Calculated properties

formula & symmetry & case & functional & remark & result \\
\hline
BiBr$_6$CsSr & P312, #149 & +1.6% biaxial strain in the (11-20) plane & r²SCAN & - & volume 45.8 Å³/atom \\
CN$_3$TaZr$_3$ & Pmm2, #25 & - & vdW-DF & - & volume 12.3 Å³/atom \\
CdHgS$_4$Zn$_2$ & Cm, #8 & - & Stillinger-Weber (force field) & - & lowest optical phonon at the zone centre (negative if imaginary) 71.87 cm⁻¹ \\
Ca2AlGaSb2O10 & C2 & - & HSE06+BSE & - & refractive index at 589 nm with excitons 1.911 \\
CuAgGeS2Te & Cm & +3% biaxial strain in the (010) plane, other dimensions held & mBJ & - & calculated band gap 0.61 eV \\
HfFePt2 & P4/mmm & - & r²SCAN & - & lattice constant a 3.952 Å; lattice constant c 3.953 Å; density 16.80 g/cm³; mean distance to the nearest neighbour 2.794 Å; mean distance from Fe to its 12 nearest neighbours 2.795 Å \\
Al3B2P3As2 & R3m & - & HSE & - & calculated band gap 1.11 eV \\
2H-BaNiO3 & P63/mmc & -2% uniaxial strain along [0001] & SevenNet-0 (machine-learned potential) & without LO-TO splitting & highest zone-center phonon frequency 539 cm-1 \\